PBEsol predicts that Mn3Fe4Co (space group Pmm2) (remark: doubtful) has a net magnetic moment of 0.06 μB/atom. r2SCAN predicts that Cr2Co2Ni3Pt intermetallic (space group No. 69) has a net magnetic moment of 1.05 μB/atom. r2SCAN+rVV10 predicts that a (110) slab of FeNi2 intermetallic (space group No. 139) (d_slab = 3.5 Å) has a net magnetic moment of 1.57 μB/atom. r2SCAN predicts that the (11-20) surface of ZnMoF6 (space group R-3) (7.8 Å film) has a net magnetic moment of 0.25 μB/atom.